First-principles data

An In atom (bonded to 6 O; 3.89 Å from the defect) at an O vacancy holding one H (charge +1; as H on metal; the missing O was bonded to 2 In and 2 Zn; nearest metals Zn at 1.9 Å, In at 2.0 Å, In at 2.4 Å, Zn at 2.5 Å and Zn at 3.8 Å) in amorphous InGaZnO4 was studied in r²SCAN (remark: not checked against measurements; a learned potential made the glass; without the cell's charged background, about 0.2 eV higher per unit of positive charge; with the core hole its sign may differ), where its In 1s binding energy shift in the initial-state approximation, relative to the In mean in the pristine film equals -0.13 eV and its ΔE_B(In 1s, initial state) with respect to the same site in the defect-free cell equals 0.13 eV.